First-principles data

LaMoO₄ in P2₁/c / HSE / V/N: 13.3 A^3/atom
ordered MoSe₀.₅S₁.₅ in P3m1 / r2SCAN+rVV10 with the gap of HSE06, with independent particles / max. principal optical refractive index extrapolated to zero photon energy: 3.77 / Wemple–DiDomenico oscillator energy: 3.6 eV
CaNi₄O₆ in Cmcm / r2SCAN+rVV10 / shear modulus: 79 GPa / E: 208 GPa
pseudobrookite-type Sc₂TiO₅ / r2SCANh / εs: 20.1
Sc₄C₃ in I4̄3d, temperature: 300, bands: hse06, carriers: electrons, doping: 19 / strained cells' levels (r2SCAN, without spin-orbit coupling) / electron DP constant: 3.7 eV
LaTiSbO₆ in P312 / DD-RSH-CAM with spin-orbit coupling / theoretical Eg: 6.18 eV
Mg₂ZrO₄ in C2/m / r²SCAN / V/N: 12.9 A^3/atom
Sc3AsTe3 in P21/m / Boltzmann equation in the hybrid HSE06 / relative weight of the Wigner coherence term in κ_lat at 300 K (BTE with the HSE06 hybrid functional): 3.56 % / mean frequency-normalised phonon linewidth at 300 K from HSE06 Boltzmann transport: 1.31 %
AgTa₃O₈ in P2₁/c / r²SCAN / formation enthalpy: -2.73 eV atom⁻¹
CdGaPS in P3m1 / r²SCAN / V/N: 22.5 A^3/atom
CdGaAsS in R3m / HSE / theoretical smallest direct gap: 1.35 eV / theoretical band gap including spin-orbit coupling: 1.25 eV / crystallographic density Dx: 4.99 g cm⁻³ / signed distance to the hull of all other phases (positive above): 13 meV atom⁻¹
Ag₃BO₃ in R3̄c / r2SCAN+rVV10 / crystallographic density Dx: 6.85 g cm⁻³ / signed distance to the hull of all other phases (positive above): 2 meV atom⁻¹ / E_coh: 4.50 eV atom⁻¹